Simulation summary

[harmonic transition-state theory on RPBE//rev-vdW-DF2] decomposition of surface-bound CH3CH(CH3)OH to surface-bound CH3CH(CH3)O and H on Mo(110) with 3.6 coadsorbed PF3 per nm², simulation cell of 1.12 nm² in the surface plane (remark: may be too fast, as any rise to the separated fragments isn't counted): log10 k_fwd (s⁻¹) at 200 °C = 7.9, log10 k_fwd (s⁻¹) at 300 °C = 8.8, log10 k_fwd (s⁻¹) at 400 °C = 9.4